Formula	System	Method	Remark	Result
amorphous Ga-Zn oxide (Ga:Zn = 5:1)	Ga atom (bonded to 4 O; 3.90 Å from the defect) at an O vacancy (charge 0; the missing O was bonded to 2 Ga and 1 Zn; nearest metals Ga at 1.6 Å, Ga at 1.6 Å, Zn at 2.3 Å, Ga at 2.9 Å and Ga at 3.2 Å)	LAK on r2SCAN geometries	such values missed their lab check; a learned potential made the glass	⁷¹Ga quadrupole coupling C_Q (eQV_zz/h) -11.1 MHz
amorphous In-Ga oxide (In:Ga = 1:2)	Ga atom (bonded to 4 O; 3.23 Å from the defect) at interstitial H (charge -1; as a hydroxyl; nearest metals Ga at 2.4 Å, Ga at 2.5 Å, Ga at 2.8 Å, In at 2.9 Å and In at 3.2 Å)	LAK on r2SCAN geometries	such values missed their lab check; a learned potential made the glass; metals trap two of the electrons, and in HSE06 such forms are almost never as stable as charge +1; includes a lasting rearrangement of the glass	⁷¹Ga quadrupole coupling C_Q (eQV_zz/h) -13.6 MHz
amorphous In-Ga-Zn oxide (In:Ga:Zn = 1:3:6)	Ga atom (bonded to 4 O at 1.82 to 1.95 Å), defect-free, quenched sample 8	HSE06 on r2SCAN geometries	such values missed their lab check; a learned potential made the glass	⁷¹Ga quadrupole coupling C_Q (eQV_zz/h) 20.7 MHz
amorphous In-Ga oxide (In:Ga = 1:5)	Ga atom (neighbours O at 1.84, 1.85 and 1.89 Å; H at 1.57 Å; nearest metal Ga at 2.95 Å; 1.57 Å from the defect) at an O vacancy holding one H (charge -1; as H on metal; the missing O was bonded to 3 Ga; nearest metals Ga at 1.4 Å, Ga at 1.9 Å, Ga at 2.0 Å, Ga at 3.2 Å and Ga at 3.5 Å)	LAK on r2SCAN geometries	such values missed their lab check; a learned potential made the glass; metals trap two of the electrons, and in HSE06 such forms are almost never as stable as charge +1	⁷¹Ga quadrupole coupling C_Q (eQV_zz/h) -19.2 MHz; quadrupolar asymmetry 0.60
amorphous gallium zinc oxide with an atomic Ga:Zn ratio of 2:1	Ga atom (bonded to 5 O; 3.90 Å from the defect) at interstitial H (charge -1; as H on metal; nearest metals Ga at 1.6 Å, Zn at 1.8 Å, Zn at 3.0 Å, Ga at 3.4 Å and Ga at 3.4 Å)	LAK on r2SCAN geometries	such values missed their lab check; a learned potential made the glass; usually not the lowest form at this charge	⁷¹Ga quadrupole coupling C_Q (eQV_zz/h) 23.8 MHz
amorphous In-Ga-Zn oxide (In:Ga:Zn = 2:1:1)	Ga atom (bonded to 4 O; 3.62 Å from the defect) at an O vacancy holding one H (charge -1; as H on metal; the missing O was bonded to 1 In, 1 Ga and 1 Zn; nearest metals Zn at 1.5 Å, Ga at 1.8 Å, In at 2.0 Å, Ga at 2.7 Å and Zn at 3.5 Å)	HSE06 on r2SCAN geometries	such values missed their lab check; a learned potential made the glass; the structure isn't a minimum in HSE06; it may ionize in a larger cell; metals trap two of the electrons, and in HSE06 such forms are almost never as stable as charge +1	⁷¹Ga quadrupole coupling C_Q (eQV_zz/h) 20.6 MHz
amorphous In-Ga-Zn oxide (In:Ga:Zn = 2:3:1)	Ga atom (bonded to 4 O; to 5 O without the defect; 2.51 Å from the defect) at an O vacancy (charge 0; the missing O was bonded to 3 In and 1 Ga; nearest metals In at 1.7 Å, In at 2.3 Å, Ga at 2.5 Å, Ga at 2.8 Å and In at 2.8 Å)	LAK on r2SCAN geometries	such values missed their lab check; a learned potential made the glass	⁷¹Ga quadrupole coupling C_Q (eQV_zz/h) 10.5 MHz
amorphous indium gallium oxide with an atomic In:Ga ratio of 1:1	Ga atom (bonded to 4 O; 3.70 Å from the defect) at an O vacancy holding one H (charge +1; as H on metal; the missing O was bonded to 3 Ga; nearest metals Ga at 1.7 Å, Ga at 2.0 Å, Ga at 2.3 Å, Ga at 3.3 Å and In at 3.5 Å)	r2SCAN	such values missed their lab check; a learned potential made the glass	⁷¹Ga quadrupole coupling C_Q (eQV_zz/h) 16.3 MHz; quadrupolar asymmetry 0.32
non-crystalline In–Ga–Zn oxide with [In]:[Ga]:[Zn] = 3:2:1	Ga atom (bonded to 4 O; to 5 O without the defect; 2.32 Å from the defect) at an O vacancy with one H 2.4 Å away (charge -1; as H on metal; the missing O was bonded to 1 In, 1 Ga and 2 Zn; the metals nearest to the vacant site are In at 1.7 Å, In at 1.9 Å, Ga at 2.5 Å, In at 2.5 Å and In at 3.4 Å)	LAK on r2SCAN geometries	such values missed their lab check; a learned potential made the glass; it may ionize in a larger cell; metals trap two of the electrons, and in HSE06 such forms are almost never as stable as charge +1	⁷¹Ga quadrupole coupling C_Q (eQV_zz/h) -22.1 MHz
amorphous Ga-Zn oxide (Ga:Zn = 1:1)	Ga atom (bonded to 4 O at 1.79 to 1.93 Å), defect-free, quenched sample 3	r2SCAN	such values missed their lab check; a learned potential made the glass	⁷¹Ga quadrupole coupling C_Q (eQV_zz/h) 24.5 MHz; quadrupolar asymmetry 0.56
amorphous form of Ga2O3	Ga atom (bonded to 5 O; 3.68 Å from the defect) at an O vacancy (charge +2; the missing O was bonded to 3 Ga; nearest metals Ga at 2.4 Å, Ga at 2.5 Å, Ga at 2.7 Å, Ga at 3.1 Å and Ga at 3.7 Å)	LAK on r2SCAN geometries	such values missed their lab check; a learned potential made the glass; includes a lasting rearrangement of the glass	⁷¹Ga quadrupole coupling C_Q (eQV_zz/h) 7.6 MHz
non-crystalline In–Ga–Zn oxide with [In]:[Ga]:[Zn] = 1:4:1	Ga atom (bonded to 5 O; to 4 O without the defect; 3.18 Å from the defect) at an O vacancy (charge +2; the missing O was bonded to 3 Ga; nearest metals Ga at 2.4 Å, Ga at 2.8 Å, Ga at 2.9 Å, Ga at 3.2 Å and Ga at 3.3 Å)	r2SCAN	such values missed their lab check; a learned potential made the glass; includes a lasting rearrangement of the glass	⁷¹Ga quadrupole coupling C_Q (eQV_zz/h) 16.7 MHz; quadrupolar asymmetry 0.36
amorphous indium gallium oxide with an atomic In:Ga ratio of 2:1	Ga atom (bonded to 5 O at 1.91 to 2.03 Å), quenched sample no. 4, free of defects	r2SCAN	such values missed their lab check; a learned potential made the glass	⁷¹Ga quadrupole coupling C_Q (eQV_zz/h) 13.0 MHz; quadrupolar asymmetry 0.45
non-crystalline In–Ga–Zn oxide with [In]:[Ga]:[Zn] = 4:1:1	Ga atom (bonded to 6 O; to 5 O without the defect; 2.66 Å from the defect) at interstitial H (charge +1; as a hydroxyl; nearest metals Ga at 2.7 Å, In at 2.7 Å, In at 2.8 Å, In at 2.9 Å and In at 3.0 Å)	HSE06 on r2SCAN geometries	such values missed their lab check; a learned potential made the glass; includes a lasting rearrangement of the glass	⁷¹Ga quadrupole coupling C_Q (eQV_zz/h) 7.3 MHz
amorphous In-Ga-Zn oxide (In:Ga:Zn = 2:1:2)	Ga atom (bonded to 4 O at 1.80 to 1.88 Å), defect-free, quenched sample 7	HSE06 on r2SCAN geometries	such values missed their lab check; a learned potential made the glass	⁷¹Ga quadrupole coupling C_Q (eQV_zz/h) -16.3 MHz
amorphous InGaZnO4 (cooled at 3 K/ps)	Ga atom (bonded to 4 O; 3.78 Å from the defect) at interstitial H (charge -1; as H on metal; nearest metals Zn at 1.6 Å, Ga at 1.7 Å, Zn at 3.0 Å, Ga at 3.2 Å and In at 3.3 Å)	HSE06 on r2SCAN geometries	such values missed their lab check; a learned potential made the glass; usually not the lowest form at this charge	⁷¹Ga quadrupole coupling C_Q (eQV_zz/h) -13.4 MHz